Calculated properties

crystal	space group	method	energy separation ΔE to the next valence band [eV]
Tl3AlCl6	Cmc21	r2SCAN+rVV10	0.00
Cs2PbBe2Se4	C2/m	r2SCAN+rVV10	0.53
hexagonal P4O10	R3c	r2SCAN+rVV10	0.00
Ba2Bi2O2S3	C2/m	r2SCAN+rVV10	0.98